{"formula": "ZnSc4As4S", "sg": "R3m", "xc": "PET-OMAD-S (machine-learned potential)", "formation energy per atom [eV/atom]": -0.80}
{"formula": "IBrCl2", "sg": "P-1", "xc": "HSE06+D3(BJ)", "calculated bandgap [eV]": 2.49}